Calculated properties

Task: estimate the r²SCAN+rVV10 result for Sc-doped layered hexagonal AlN (25% of cation sites, layers held flat) (epitaxial constraint: wurtzite-phase (0001), biaxial strain 0%, single quasirandom configuration, Al<sub>36</sub>Sc<sub>12</sub>N<sub>48</sub>).
Answer: effective coordination number of aluminum 3.5, mean bond length of aluminum atoms 1.848 Å, effective coordination number of scandium 4.4, mean bond length of scandium atoms 2.037 Å, effective coordination number of nitrogen 3.6 and mean bond length of nitrogen atoms 1.884 Å

Q: What does transition-state theory on ωB97M-V//r²SCAN+rVV10 give for the reaction Si(nPr)Cl3 → Si(nPr)Cl2* + Cl* (Si(nPr)Cl3 = trichloro(propyl)silane) on amorphous Al<sub>2</sub>O<sub>3</sub> with 7.2×10¹⁴ OH/cm² (1.11 nm² periodic slab, gas held at 10 Pa) (remark: r2SCAN+rVV10 missed its lab check on sticking probabilities; includes a surface proton's move; one patch of a glass that a learned potential made; the slab has a lower form; with estimated vibrations)?
A: The log10[k(250 °C)/s⁻¹] for the adsorbed precursor state reacting is 3.2.

Task: estimate the r²SCAN ΔSCF on r²SCAN+rVV10 geometries result for an O atom (bonded to H and C, and to Ir of the surface) of intact adsorbed hexafluoroacetylacetone (enol) on (111) surface of iridium with 25% of its fcc hollows occupied by oxygen in a 2×2 superstructure (0.98 nm⁻² coverage) (remark: not checked against measurements; a bond of the surface opens).
Answer: core-level O 1s binding-energy shift (relative to O bonded to H and C in gaseous Hhfac, after adding the adsorbate-free surface's work function) -2.08 eV, initial-state part of the O 1s shift (relative to O bonded to H and C in gaseous Hhfac, after adding the adsorbate-free surface's work function) 0.71 eV and final-state (screening) part of the O 1s shift (relative to O bonded to H and C in gaseous Hhfac, after adding the adsorbate-free surface's work function) -2.79 eV

Task: estimate the DD-RSH-CAM result for C on Si's site in α-quartz SiO2 (space group P3221) (remark: the host's gap may be too wide).
Answer: (+/0) charge transition level above the VBM 3.16 eV, (+/0) charge transition level below the CBM 7.76 eV, (0/2-) charge transition level above the VBM 9.76 eV and (0/2-) charge transition level below the CBM 1.16 eV

Task: estimate the r²SCAN+rVV10 result for a Hf atom (in HHfI2O; bonded to O and 2 I, and to 3 O of the surface) of the adsorbed product of the step O-HfI3* + H2O → O-HfI2(OH)* + HI (earlier: HfI4 binds at O-H and loses I as HI) on monoclinic HfO<sub>2</sub>(-111) hydroxylated to 2.3 bridged and 2.3 terminal OH groups/nm² (0.76 nm⁻² coverage) (remark: the product may have lower forms).
Answer: bond distance R(Hf–O) 2.13 Å, shortest Hf–I bond 2.75 Å, maximum Hf–I bond length 3.07 Å, length of the shortest bond from hafnium to surface oxygen 2.01 Å, max. Hf-O bond length (adsorbate-substrate) 2.13 Å and vertical offset Δz from the highest non-H atom of the pre-adsorption surface 0.5 Å

Q: What does r²SCAN+rVV10 give for the reaction GaCl3* + NH3(g) → GaCl3(NH3)* at a top Ga atom (originally bonded to 3 O) on clean (010)-oriented β-Ga<sub>2</sub>O<sub>3</sub> slab (1.37 nm² surface cell) (remark: not checked against measurements; a state may be metastable; the surface is metastable, as it has a lower form)?
A: The energy change on ligand uptake is -0.81 eV.

Task: estimate the HSE06 on r²SCAN geometries result for an O atom (bonded to 2 Ga and 1 Zn at 1.80 to 1.96 Å) in a-GaZnO (Ga:Zn = 1:5) (melt-quench model no. 1, without defects) (remark: such values missed their lab check; a learned potential made the glass).
Answer: C_Q (e²qQ/h) of ¹⁷O 5.59 MHz

Q: What does HSE06 on r²SCAN geometries give for an O atom (bonded to 3 In and 1 Ga at 1.90 to 2.35 Å) in amorphous In-Ga oxide (In:Ga = 3:1) (defect-free, quenched sample 3) (remark: such values missed their lab check; a learned potential made the glass)?
A: The C_Q (e²qQ/h) of ¹⁷O is -3.18 MHz.

Q: What does HSE06 on r²SCAN geometries give for an O atom (bonded to 1 In, 1 Ga and 2 Zn; to 1 In and 2 Zn without the defect; 3.73 Å from the defect) at interstitial H (charge -1; as H on metal; nearest metals In at 1.8 Å, Zn at 1.9 Å, Zn at 1.9 Å, Zn at 2.3 Å and Ga at 3.2 Å) in amorphous In-Ga-Zn oxide (In:Ga:Zn = 2:1:1) (remark: such values missed their lab check; a learned potential made the glass; usually not the lowest form at this charge)?
A: The C_Q (e²qQ/h) of ¹⁷O is 3.16 MHz.

Task: estimate the B2GP-PLYP-D3(BJ)//ωB97X-D3(BJ) result for dissociative electron capture by gaseous HfCl<sub>3</sub>(NSi<sub>2</sub>H<sub>6</sub>) to give HfCl<sub>2</sub>(NSi<sub>2</sub>H<sub>6</sub>) + Cl⁻ (remark: not checked against measurements).
Answer: minimum energy thermochemically required for the reaction at 0 K 1.83 eV

Q: What does RPBE on r²SCAN geometries give for Ti_Zr at the (0001) I2 stacking fault in Zr (space group P6<sub>3</sub>/mmc) (remark: not checked against measurements)?
A: The E<sub>seg</sub> at the site nearest the fault plane, negative for binding is 0.000 eV and the E<sub>seg</sub> at the most stable site near the fault, negative for binding is -0.022 eV.

Task: estimate the ωB97X-D3(BJ) result for the gas-phase ligand exchange WOCl4 + AlH(CH3)2 → WH(O)Cl3 + Al(CH3)2Cl.
Answer: length of the reacting W–Cl bond in the first reactant 2.28 Å, Mayer bond index for the W-Cl bond that reacts in the first reactant 1.10, Hirshfeld atomic charge on tungsten in reactant 1 0.69 e, r(Al-H) for the reacting bond of reactant 2 1.59 Å, Mayer bond index for the Al-H bond that reacts in the second reactant 0.94 and Al Hirshfeld charge (reactant 2) 0.55 e

Task: estimate the DFT (LDA) result for rock salt-type AlN:Ca,V (16.7% Ca, 8.33% V, relative to all cations) (zero stress, one Al<sub>36</sub>Ca<sub>8</sub>V<sub>4</sub>N<sub>48</sub> special quasirandom structure (SQS)) (remark: not checked against measurements).
Answer: a 4.180 Å

Q: What does r²SCAN on r²SCAN+rVV10 geometries give for the reaction Y-O + HF → Y-F + H-O of one molecule with one Y-O bond in amorphous Y2Si2O7 (at one 2.19 Å bond picked as typical, with the attacked Y bonded to 7 O, and the leaving O to 1 Si and 2 Y at angles of 97° and 123° to the bond) (remark: the same calculation in r2SCAN+rVV10 missed its lab check on reaction energies; a learned potential made the glass; other bonds change too; the search is unsure in glasses with a metal; the molecule falls apart with no barrier; the attacked bond doesn't fully break)?
A: The E(product) − E(empty glass) − E(free molecule) is -0.40 eV.

Q: What does r²SCAN+rVV10 on r²SCAN geometries give for one impact of a neutral 8 eV He atom on bare (100) face of W (incident along the normal, on a line that passes 0.77 Å from W at the top and 1.23 Å from W 1.5 Å below the top, slab at 0 K, at the moment of the greatest force on the projectile) (remark: not checked against measurements; one trajectory, not a mean)?
A: The system potential energy measured from that of the unperturbed target and the free projectile is 5.97 eV.

Task: estimate the harmonic transition-state theory on RPBE//rev-vdW-DF2 result for the reaction Al(CH3CH(CH2)CH3)3* + Ni(tmeda)Cl2* → Al(CH3CH(CH2)CH3)3Cl* + Ni(tmeda)Cl* on Al/Ni-terminated NiAl(110) (tmeda: tetramethylethylenediamine) (remark: only an estimate, as no saddle converged).
Answer: log10 of the forward reaction rate per site in s⁻¹ at unit coverages and 200 °C 0.4, log10 of the forward reaction rate per site in s⁻¹ at unit coverages and 300 °C 2.3, log10 of the forward reaction rate per site in s⁻¹ at unit coverages and 400 °C 3.6 and log10 of the reverse rate coefficient in s⁻¹ per surface site at 300 °C, for unit coverages of the reacting species -2.1